Formula & Symmetry & System & Theory & Remark & Result \\
\hline
low cordierite Mg$_{2}$Al$_{4}$Si$_{5}$O$_{18}$ & - & hydrogen interstitial defect, in the growth that favours it most & r2SCAN with HSE06 band edges & - & defect formation energy of the +1 charge state for E$_{F}$ at the valence band edge -1.90 eV; defect formation energy of the 0 charge state for E$_{F}$ at the valence band edge 2.96 eV; defect formation energy of the -1 charge state for E$_{F}$ at the valence band edge 7.42 eV \\
SrCaSn & No. 62 & tin self-interstitial & r2SCAN with HSE06 band edges & - & number of singly occupied orbitals in the +2 charge state 0.00; number of singly occupied orbitals in the +1 charge state 1; number of singly occupied orbitals in the 0 charge state 0.00; number of singly occupied orbitals in the -1 charge state 1; number of singly occupied orbitals in the -2 charge state 0.00 \\
Bi$_{2}$CoO$_{3}$(SO$_{4}$) & No. 57 & (121) facet, O-terminated, with Co (out of CoO), O (out of CoO) and BiO beneath, from the bulk band edges & r2SCAN+U+rVV10 & - & electron affinity (EA) 3.00 eV \\
beta-silicon nitride & - & germanium dopant on a silicon site adjacent to an oxygen dopant on a nitrogen site & HSE & - & magnetic moment (q = +1) 0 μB; magnetic moment (q = -1) 0 μB \\
(011) BaLaAgTe$_{2}$S surface & No. 63 & Ag-terminated, with Te beneath, from the bulk band edges & r2SCAN+rVV10 & - & electron affinity (EA) 4.05 eV \\
alpha-MnMoO4-type CrVO4 & C2/m & neutral Cr vacancy, site 4g at 0 0.18 0, Cr-rich & r2SCAN+U & - & change in total magnetic moment 4 μB \\
Sr$_{0.35}$Ba$_{0.65}$WO$_{4}$ & No. 88 & random solid solution & r²SCAN & - & ΔH$_{f}$ -2.87 eV per atom \\
Na2UO4 & Pbam & (100) surface, ending in O over O and Na, from the bulk band edges & HSE & - & electron affinity (EA) 3.24 eV \\
(001) In$_{2}$Cr$_{3}$F$_{8}$ surface & No. 2 & In-terminated, with F beneath & r2SCAN+U+rVV10 & - & surface energy 0.13 J/m^2 \\
ZnAlON & No. 26 & missing aluminum atom, in equilibrium with the phases into which the crystal would decompose & r2SCAN with HSE06 band edges & further charges may be stable & defect formation enthalpy with the Fermi energy at midgap 5.14 eV \\
beta-K2SO4-type barium orthosilicate & - & carbon dopant on an oxygen site, site 4c at 0.49 0.25 0.58 & HSE & - & (+/0) CTL above the VBM 2.89 eV; (+/0) CTL below the CBM 3.54 eV; (0/-) CTL above the VBM 3.70 eV; (0/-) CTL below the CBM 2.74 eV; (-/2-) CTL above the VBM 4.36 eV; (-/2-) CTL below the CBM 2.07 eV \\
strontianite (SrCO3) & Pnma & Ho on Sr's site & HSE & 4f levels left out & (+/-) CTL above the VBM 4.58 eV; (+/-) CTL below the CBM 1.87 eV \\
MgGa$_{2}$GeN$_{4}$ & No. 121 & missing germanium atom & r2SCAN with HSE06 band edges & further charges may be stable & (+/0) CTL above the VBM 2.00 eV; (+/0) CTL below the CBM 1.43 eV; (0/-) CTL above the VBM 2.08 eV; (0/-) CTL below the CBM 1.35 eV; (-/2-) CTL above the VBM 2.82 eV; (-/2-) CTL below the CBM 0.61 eV \\
V0.5Ti0.5O2 & Pmma & random alloy & r2SCAN+U & The cell didn't keep the structure that is given, since the atoms of one kind of site moved 0.16 Å together, so its values are those of a distorted form & ΔH$_{f}$ -2.86 eV per atom \\
(100) L21 Pd$_{2}$ZrIn surface & - & terminated by 2 Pd, with ZrIn beneath & r²SCAN & - & work function Φ 4.46 eV \\
CsBF$_{4}$ (cesium tetrafluoroborate) & No. 62 & missing fluorine atom, site 4c at 0.4 0.25 0.84 & r2SCAN with HSE06 band edges & - & zero-phonon energy for hole capture at a centre of charge 0 6.97 eV; reorganisation energy λ for hole capture by a centre of charge 0 3.03 eV; mean phonon energy of the q → q + 1 hole-capture transition with q = 0 86 meV; classical hole capture barrier (q = 0) 1.28 eV; PL peak position for radiative hole capture by the 0 charge state 3.94 eV; luminescence band width at 300 K for capture of a hole by the defect with charge 0 1.25 eV \\
Hg$_{2}$P$_{3}$Cl & No. 15 & hydrogen interstitial defect & DD-RSH-CAM & - & (+/-) CTL above the VBM 1.52 eV; (+/-) CTL below the CBM 0.24 eV \\
Ba3Al3As5 & R-3c & Mg on Al's site, site 18e at 0.27 0 0.25 & r2SCAN+rVV10 with HSE06 band edges & - & number of singly occupied orbitals in the 0 charge state 1; number of singly occupied orbitals in the -1 charge state 0.00 \\
ZrSiO4 & I41/amd & interstitial Si, in the growth that favours it most & r2SCAN with HSE06 band edges & - & defect formation energy of the +4 charge state for E$_{F}$ at the valence band edge -9.79 eV; defect formation energy of the +3 charge state for E$_{F}$ at the valence band edge -4.89 eV; defect formation energy of the +2 charge state for E$_{F}$ at the valence band edge -1.58 eV; defect formation energy of the +1 charge state for E$_{F}$ at the valence band edge 3.54 eV; defect formation energy of the 0 charge state for E$_{F}$ at the valence band edge 7.74 eV; defect formation energy of the -1 charge state for E$_{F}$ at the valence band edge 13.11 eV \\
monoclinic WO3 & P21/c & C on O's site, site 4e at 0.22 0.04 0.51 & HSE & further charges may be stable & (4+/3+) CTL below the CBM 0.07 eV; (3+/2+) CTL below the CBM 0.04 eV; (2+/+) CTL above the VBM 2.89 eV; (2+/+) CTL below the CBM 0.02 eV; (+/0) CTL above the VBM 2.90 eV; (+/0) CTL below the CBM 0.00 eV \\
(010) Sc$_{3}$P surface & No. 62 & Sc-terminated, with ScP beneath & r²SCAN & - & surface energy 1.57 J/m^2 \\
(0001) Y$_{2}$AgCuO$_{4}$ surface & No. 187 & terminated by half a plane of Ag, with O beneath, from the bulk band edges & HSE & - & electron affinity (EA) 0.79 eV \\
InGaZnO$_{4}$ (IGZO) & No. 10 & aluminum dopant on a zinc site adjacent to a hafnium dopant on an indium site, an ordered alloy & HSE & - & magnetic moment (q = +2) 0 μB \\
Cu$_{2}$MgO$_{4}$ & No. 88 & missing oxygen atom, in equilibrium with the phases into which the crystal would decompose & r2SCAN with HSE06 band edges & further charges may be stable & defect formation energy of the +2 charge state for E$_{F}$ at the valence band edge -0.36 eV; defect formation energy of the +1 charge state for E$_{F}$ at the valence band edge 0.45 eV; defect formation energy of the 0 charge state for E$_{F}$ at the valence band edge 1.80 eV \\